First-principles data

Formula; Symmetry; Case; Functional; Result
tetragonal LaV2Si2C; P4/mmm; -; HSEsol; mean density of states in a window of roughly ±0.4 eV centred on E_F 0.393 states/eV per atom
tetragonal BaAuIn2Si(100) surface; I4mm; d_slab = 9.2 Å; r²SCAN; calculated band gap 0.00 eV
monoclinic Sr5CaO6(010) surface; C2/m; d_slab = 5.4 Å; HSE; calculated smallest direct gap 2.073 eV
monoclinic Rb2Na2Pb4Sb3As; Cm; -; GGA-PBEsol; E_f -0.24 eV atom⁻¹